Calculated properties

According to LAK ΔSCF on r²SCAN geometries, a metal with a share of the trapped electrons at interstitial H (charge -1; with two electrons trapped on metals) in amorphous In-Ga-Zn-O (In:Ga:Zn = 2:3:1) (remark: not checked against measurements; a learned potential made the glass; some sites may ionize in a larger cell; some sites aren't minima in HSE06; some sites include a lasting rearrangement of the glass; most sites are probably less stable than at charge +1) has a 1σ of the In 3d CLS (N = 33 sites with In as that atom) of 0.33 eV.